First-principles data

1. orthorhombic Ti2CoRuPt2Al2 [#21]: DFT-HSE06 (remark: doubtful: the cell and its end members may not have kept one structure) energy relative to the composition-weighted average of TiCoPtAl and TiRuPtAl in their I-4m2 forms -110.3 meV/atom